Calculated properties

crystal & case & method & remark & result \\
\hline
a-InGaZnO (In:Ga:Zn = 1:1:2) with one O atom replaced by Cl & Fermi level at the conduction band minimum, against ½Cl2 and ½O2 & r²SCAN & a learned potential made the glass; not checked against measurements & formation energy spread (1σ) over sites at charge +1 0.42 eV \\
clean Cu(111) surface & reaction [C5H4N]* + Hf(OtBu)4 → OtBu* + [C5H4N]Hf(OtBu)3* (Hf(OtBu)4 = tetrakis(tert-butoxo)hafnium) at a full inhibitor layer of pyridine (bound by pyridine → C5H4N* + ½ H2; 4.7 per nm²), less one molecule per cell,, 1.48 nm² cell, gas at 10 Pa & transition-state theory on rev-vdW-DF2//r2SCAN+rVV10 & not checked against measurements; a surface atom is drawn up, over an unknown barrier; from a constrained structure, not a true saddle; the final products' energy is unknown; with estimated vibrations & log10 of net reaction events per site per second at 150 °C, disregarding competing reactions -32.6; log10 of net reaction events per site per second at 250 °C, disregarding competing reactions -27.2; log10 of net reaction events per site per second at 350 °C, disregarding competing reactions -23.5 \\
a-InGaO (In:Ga = 1:1) & Ga atom (bonded to 5 O at 1.84 to 2.10 Å), defect-free, quenched sample 2 & r2SCAN with semicore states & such values missed their lab check; a learned potential made the glass; the sign means little, as η is near 1 & ⁷¹Ga quadrupole coupling C_Q (eQV_zz/h) -17.2 MHz \\
product complex (PC) for the ligand exchange MoCl$_{5}$(g) + AlH$_{3}$(g) → MoHCl$_{4}$(g) + AlH$_{2}$Cl(g) & doublet & ωB97X-V & - & length of the extra molybdenum-aluminum bond connecting the two reaction partners 3.02 angstrom; Mayer bond order of the additional Mo–Al bond between the two reactants 0.27; length of the extra molybdenum-hydrogen bond connecting the two reaction partners 1.72 angstrom; Mayer bond order of the additional Mo–H bond between the two reactants 0.65; length of the extra chlorine-aluminum bond connecting the two reaction partners 2.19 angstrom; Mayer bond order of the additional Cl–Al bond between the two reactants 0.82 \\